First-principles data

[DFT-r2SCAN] Sr5Ge7 (P-62m): cell volume per atom = 27.4 Å³/atom
[DFT-r2SCAN] Lu2Co2Al (Immm): magnetization M = 0.00 μ_B/atom
[r2SCAN+U] VOF (P21/c): DOS effective mass md* of the conduction band = 11 m₀, effective density of states in the conduction band at 300 K = 9.1e+20 cm⁻³, energy separation to the next conduction band of the same spin = 0.00 eV, ΔE from CBM to opposite-spin CBM = 1.41 eV, hole effective mass mh* = 7.6 m₀, valence-band density-of-states effective mass = 9.8 m₀
[r2SCAN+U] chromium(II) fluoride (P21/c): electron effective mass me* at 5° from c = 2.3 m₀, me* along b = 2.4 m₀, electron eff. mass (5° off the (100) normal) = 9.5 m₀
[DFT-r2SCAN] Sc4Cu2In5 (P2/m): mean atoms-in-molecules (AIM) basin volume for Sc = 12.3 Å3, mean atoms-in-molecules (AIM) basin volume for Cu = 19.7 Å3, mean atoms-in-molecules (AIM) basin volume for In = 28.0 Å3
[DFT-r2SCAN] Ca4PdGa3 (Pmm2): interband contribution to ε2 at 0.5 eV = 45, interband contribution to ε2 at 0.75 eV = 41, interband contribution to ε2 at 1 eV = 33, interband contribution to ε2 at 1.25 eV = 21, interband contribution to ε2 at 1.5 eV = 15, interband contribution to ε2 at 2 eV = 14
[DFT-r2SCAN] Ti6FeAl2 (P-62m): n(Ti 3d) per atom summed over filled states = 2.9, centroid of the occupied Ti 3d PDOS (EF = 0) = -1.30 eV, n(Fe 3d) per atom summed over filled states = 7.0, centroid of the occupied Fe 3d PDOS (EF = 0) = -1.93 eV, n(Al 3p) per atom summed over filled states = 2.6, centroid of the occupied Al 3p PDOS (EF = 0) = -2.26 eV
[DFT-r2SCAN] CsMnTiS3 (P-1): electron effective mass along [100] = 0.48 m₀, effective electron mass along c* = 19 m₀
[DFT-r2SCAN] ScFe2Pd8 (C2/m): NN Fe–Pd separation = 2.60 Å, NN Sc–Pd separation = 2.70 Å
[DFT-r2SCAN] Ca4ZnO5 (I4): mean atoms-in-molecules (AIM) basin volume for Ca = 11.3 Å3, mean atoms-in-molecules (AIM) basin volume for Zn = 10.7 Å3, mean atoms-in-molecules (AIM) basin volume for O = 14.8 Å3
[DFT-r2SCAN] Ti2Al3 (P4/m): density of states at the Fermi energy = 0.59 per eV per atom
[DFT-r2SCAN] SrCaZnSi3 (Fmmm): cell volume per atom = 21.9 Å³/atom
[DFT-r2SCAN] Rb3BiO3 (P213): n(O 2p) per atom summed over filled states = 5.2, O 2p-band center vs. VBM (occupied states) = -1.02 eV
[DFT-r2SCAN] V3Cr3Ge2 (R32): NN V–Cr separation = 2.32 Å, NN Cr–Ge separation = 2.59 Å
[r2SCAN+rVV10] La4YSb5 (I4/m): formation energy per atom = -1.48 eV/atom
[DFT-r2SCAN] Ta4GeC2P (P-6m2): n(Ta 5d) per atom summed over filled states = 3.9, centroid of the occupied Ta 5d PDOS (EF = 0) = -4.08 eV, n(Ge 4s) per atom summed over filled states = 1.3, centroid of the occupied Ge 4s PDOS (EF = 0) = -9.33 eV, n(Ge 4p) per atom summed over filled states = 2.9, centroid of the occupied Ge 4p PDOS (EF = 0) = -3.45 eV